Simulation summary

1. silver cadmium aluminum telluride AgCdAlTe3 in #8: DD-r2SCANH with spin-orbit coupling DD-r²SCANH Eg(min. direct) − Eg(fundamental) 0.00 eV